Compound	Space group	System	Method	Result	expt.
Cu3AlS4	I-42m	-	r2SCAN	width of the transparency window above the lowest plasmon 0.36 eV; photon-energy span of the hyperbolic band 0.00 eV; chroma C* 11; CIELAB L* 30; colour coordinate a* 11; b* component in CIE L*a*b* color space 0.0	-
MgBiO3	R3	-	r2SCANh	magnetic moment per atom 0.00 μ_B/atom	-
Se8S	P2/c	temperature: 600, bands: hse06, carriers: electrons, doping: 19	phonons at Γ and the response to a field (r2SCAN+rVV10)	static dielectric constant used in AMSET 8.9; effective polar optical phonon energy 16 meV	-
α-trimagnesium diarsenide	-	-	r2SCAN+rVV10	elastic shear modulus 31 GPa; Young modulus 77 GPa	-
orthorhombic stannous selenide	Pnma	-	HSE06	calculated smallest direct band-gap energy Eg,dir 1.43 eV; density ρ 5.89 g/cm^3; formation energy with respect to competing phases -101 meV atom⁻¹	smallest direct gap = 1.2 eV (orthorhombic, 300 K), density = 6.179 g/cm³ (273 K)
HfLu4Ge2O12	C2/m	temperature: 300	Boltzmann equation in PET-MAD, on a structure that the potential relaxed and DFT didn't	relative coherence contribution to the lattice thermal conductivity at room temperature (BTE, machine-learned potential) 3.96 %; proportion of heat-carrying phonon scattering due to 4-phonon interactions at room temperature (Peierls-Boltzmann equation, machine-learning force field) 3.5 %; κ-weighted median phonon MFP (MLIP, BTE, 300 K) 71.9 nm; κL along a at room temperature (MLIP, BTE) 12.10 W m-1 K-1; lattice contribution to the thermal conductivity along b at room temperature (Boltzmann transport, ML interatomic potential) 11.98 W m-1 K-1; κph ∥ c (300 K, BTE, ML potential) 9.87 W m-1 K-1	-
ScBi3S6	R-3	-	HSE06	calculated smallest direct band-gap energy Eg,dir 2.37 eV	-
La9Al5S21	R3	-	r2SCAN	density ρ 4.15 g/cm^3; formation energy with respect to competing phases -13 meV atom⁻¹; E_coh 5.41 eV per atom	-